Calculations on NiWSe4 (#13) (under uniaxial strain of +0.75% in the [100] direction) with HSE06 yield a V/N of 18.8 Å^3/atom.
With AM05, we obtain for Sc5Pt4Ga (P4/mmm) (remark: doubtful) an average DOS within approximately ±0.2 eV of the Fermi level of 0.600 states/eV per atom.
Calculations on BiFe2AlO6 (#123) with r2SCAN yield a computed bandgap of 0.00 eV.
Calculations on Fe4CoSn2 (#166) (at 3 gigapascals) with r2SCAN yield a volumetric strain of -2.090 %.